First-principles data

Formula	Space group	System	Theory	Result
Ba2Fe4S3Se3	Amm2	shear strain of +1.5% between the [010] and [001] directions	SevenNet-l3i5 (machine-learned potential)	energy difference ΔE with respect to the unstrained lattice 0.111 meV atom⁻¹; shearing stress 0.113 GPa
TiSnS3Se	-	atomically thin sheet, +2% in-plane biaxial strain	PET-OMat-S (machine-learned potential)	energy difference ΔE with respect to the unstrained lattice 6.611 meV atom⁻¹; mean in-plane 2D stress (positive = tensile) 1.317 N/m
platinum palladium nickel germanide PtPd2NiGe4	Pm	(001) biaxial strain, ε = -2.25%	PET-OMat-S (machine-learned potential)	energy difference ΔE with respect to the unstrained lattice 8.621 meV atom⁻¹; average of the two in-plane principal stresses (tension taken as positive) -3.837 GPa
AsAl2BN4	Pm	-0.75% biaxial strain in the (001) plane	PET-OMat-S (machine-learned potential)	energy difference ΔE with respect to the unstrained lattice 1.398 meV atom⁻¹; average of the two in-plane principal stresses (tension taken as positive) -3.043 GPa